First-principles data

1. non-crystalline In–Ga–Zn oxide with [In]:[Ga]:[Zn] = 1:3:6, Ga atom (neighbours O at 1.81, 1.85, 1.90 and 1.92 Å; nearest metal In at 2.91 Å; 2.73 Å from the defect) at interstitial H (charge 0; as H on metal; nearest metals Zn at 1.8 Å, Zn at 2.4 Å, Ga at 2.7 Å, Ga at 2.8 Å and In at 3.3 Å): HSE06 on r²SCAN geometries (remark: a learned potential made the glass; the structure isn't a minimum in HSE06; this method's Ga and In couplings were 30 to 70% too small in two measured radicals; the isotropic part lacks core polarization; this form is never the stable one in HSE06) ⁶⁹Ga Fermi-contact hyperfine constant -23.6 MHz, ⁶⁹Ga principal HFCC (smallest in magnitude) -23.2 MHz, principal value of A(⁶⁹Ga) with the second-largest magnitude -23.6 MHz, largest-magnitude principal value of the ⁶⁹Ga hyperfine tensor -24.0 MHz
2. clean (110) facet of Mo, reaction [C5H7O2]* + Hf(NMe2)4 → NMe2* + [C5H7O2]Hf(NMe2)3* (Hf(NMe2)4 = tetrakis(dimethylamido)hafnium) at a full inhibitor layer of acetylacetone (enol) (bound by Hacac → C5H7O2* + ½ H2; 3.3 per nm²), slab cell with a surface area of 1.54 nm²: optB88-vdW//r²SCAN+rVV10 (remark: not checked against measurements) reaction energy from the separated reactants to the adsorbed products 0.87 eV
3. splitting of GeH3-OH at its Ge-O bond by HF2⁻ dissolved in water, plus 3 explicit H2O, etchant conc. 1 M, proceeding associatively: ωB97M-V/SMD//B3LYP-D4 (remark: this method missed its lab check; no saddle was found, so a constrained structure stands in for it) first transition-state free energy with respect to infinitely separated reactants (germanium–fluorine bond formation and hydrogen transfer, 25 °C) 55.9 kJ/mol, Gibbs free energy of TS2 (Ge–O bond cleavage) relative to the separated reactants at 25 °C 27.8 kJ/mol
4. gas-phase dissociative electron attachment e⁻ + AsMe2(NHMe) → AsMe(NHMe)⁻ + CH3: ωB97M-V//ωB97X-D3(BJ) (remark: not checked against measurements) thermodynamic threshold (T = 0 K) 2.00 eV
5. CaF2 (Fm-3m), interstitial Cl: DD-RSH-CAM closest chlorine–fluorine distance, charge state +1 1.74 Å, closest chlorine–calcium distance, charge state -1 2.58 Å
6. the gas-phase abstraction TiF4 + CH3 → TiF3 + CH3F: PBE0-D3(BJ)//ωB97X-D3(BJ) (remark: the same calculation in ωB97M-V missed its lab check on activation energies) ΔH‡(298 K) relative to separated reactants on the doublet surface 103.1 kJ/mol
7. ordered Hf0.5Zr0.5O2 (P-1), Si substitutional on Zr, atomically ordered alloy: DD-RSH-CAM closest silicon–oxygen distance, charge state -1 1.65 Å, off-center displacement of Si (charge state -1) 0.65 Å, closest silicon–oxygen distance, charge state -2 1.74 Å, off-center displacement of Si (charge state -2) 0.52 Å
8. InP (space group F-43m) doped with 6.1×10²⁰ cm⁻³ Be occupying 3.12% of the In sublattice, neutral dopants in a periodic supercell, lattice constants fixed at the undoped r2SCAN+rVV10 values, without SOC: TASK on r²SCAN geometries (remark: the same calculation in HSE06 missed its lab check) absorption-edge blueshift 0.321 eV, free-hole optical mass m_opt 0.511 m₀, Drude plasma frequency 1.29 eV
9. reaction CoCp2* → Co(cyclo[CCHCHCHCH])(Cp)* + H* on Al/Co-terminated CoAl(110): harmonic transition-state theory on r²SCAN+rVV10//rev-vdW-DF2 (remark: the same calculation in rev-vdW-DF2 missed its lab check on barriers; the energy of spin polarization is rev-vdW-DF2's; the slab's lower magnetic state isn't used) log10 of the reverse rate coefficient in s⁻¹ per surface site at 300 °C, for unit coverages of the reacting species -3.4
10. the gas-phase dissociative electron attachment e⁻ + TeMe(NHMe) → Te(NHMe) + CH3⁻: ωB97M-V//ωB97X-D3(BJ) (remark: not checked against measurements) thermodynamic threshold (T = 0 K) 2.07 eV
11. β-Si3N4 (P63/m), O on N's site next to a vacancy of Si, charge -3, Cs symmetry, local vibrational mode: the only one found about its light atoms, in a phonon gap: RPBE at r²SCAN's lattice (remark: its lab check passed, but had no case like this; further local modes may be missing; may lie within the host's longitudinal optical band) wave number within the harmonic approximation 748 1/cm
12. rearranged form of amorphous SiO2 with F, one impact of a neutral 35 eV Ar atom, incident along the normal, aimed at a point 0.1 Å from the middle of the widest gap between the top atoms, on a line that passes 1.84 Å from F 0.5 Å below the top and 1.56 Å from O 1.2 Å below the top, slab at 0 K, depths below the host's highest atom, negative above it: r²SCAN molecular dynamics (remark: the total energy wasn't well conserved; one trajectory, not a mean; a learned potential made the glass) kinetic energy of the impinging particle at a simulation time of 411.3 fs 1.55 eV
13. OH-terminated a-Ta2O5 (4.7 groups/nm²) following O–H* + Ru(tmm)(CO)3(g) → O–Ru(CO)3(tmm·H)*, reaction Ru(CO)3(tmm·H)* + H2 → Ru(CO)2(tmm·H)(H2)* + CO, surface cell area 1.27 nm², p = 10 Pa: transition-state theory on optB88-vdW//r²SCAN+rVV10 (remark: not checked against measurements; a lower path may exist; one patch of a glass that a learned potential made; the slab has a lower form; with estimated vibrations) log10 of the net rate per site in s⁻¹ at 150 °C, for this reaction in the absence of competing ones -8.9, log10 of the net rate per site in s⁻¹ at 250 °C, for this reaction in the absence of competing ones -6.5, log10 of the net rate per site in s⁻¹ at 350 °C, for this reaction in the absence of competing ones -4.8, log10 of the net rate per site in s⁻¹ at 450 °C, for this reaction in the absence of competing ones -3.6
14. 5-coordinated surface site of GaF3 (01-12), reaction Ga* + F* + Al(CH3)3(g) → Ga(CH3)* + AlF(CH3)2(g) at a top Ga atom (originally bonded to 5 F), A = 2.01 nm² per surface cell: rev-vdW-DF2//r²SCAN+rVV10 (remark: not checked against measurements; a state may be metastable) reaction energy ΔE for taking up the ligand -0.71 eV
15. rhombohedral YOF (R-3m), Gd substitutional on Y: HSE06 (remark: this charge state isn't settled) closest gadolinium–oxygen distance, charge state +3 2.21 Å, off-center displacement of Gd (charge state +3) 0.22 Å, closest gadolinium–oxygen distance, charge state +2 2.22 Å, off-center displacement of Gd (charge state +2) 0.19 Å, closest gadolinium–oxygen distance, charge state 0 2.30 Å, off-center displacement of Gd (charge state 0) 0.01 Å
16. H2O2 on the clean rutile TiO2(110) surface, non-dissociative adsorption, θ = 0.87 nm⁻²: RPBE-D3//r²SCAN+rVV10 (remark: depends on the slab's thickness) adsorption energy (negative if bound) -0.88 eV